{"compound": "CsTlCl2", "space_group": "Fm-3m", "method": "HSE06 with spin-orbit coupling", "Eg^dir − Eg (HSE06+SOC) [eV]": 0.31}
{"compound": "Au3BiBr6", "space_group": "R-3", "method": "HSE06 with spin-orbit coupling", "Eg^dir − Eg (HSE06+SOC) [eV]": 0.02}
{"compound": "CuLi3O2", "space_group": "Ibam", "method": "HSE06 with spin-orbit coupling", "Eg^dir − Eg (HSE06+SOC) [eV]": 0.00}
{"compound": "Ac2Ba4GeTe5", "space_group": "P-3m1", "method": "HSE06 with spin-orbit coupling", "Eg^dir − Eg (HSE06+SOC) [eV]": 0.00}